Calculated properties

Calculations on the Sn–vacancy pair in polar HfO2 (four-coordinated vacancy site, Δμ(O) = −3 eV) with HSE06 yield a trap depth of the first electron of 2.87 eV, an E_opt of the first trapped electron of 4.48 eV and a U_eff of -0.510 eV.